Sc2InSe (scandium indium selenide) [R3m]
functional: optB88-vdW
cell volume per atom: 22.9 Å³/atom

FeCu4S5 (iron copper sulfide) [I-4]
functional: PBEsol
formation energy per atom: -0.30 eV atom⁻¹